## uncovered (110) face of tungsten, surface W atom (bonded to 10 W, and to As of the adsorbate; 0.1 Å above the adsorbate-free surface's top heavy atom) beside reacted AsH3 (split into As (on W) and 3 × H (on W)), θ = 0.88 nm⁻²
r²SCAN on r²SCAN+rVV10 geometries results
remark: other products may be lower
atoms-in-molecules (AIM) charge on W in the ground state: 0.10 e
QTAIM charge of W in the presence of the core hole, including the hole's charge: -0.47 e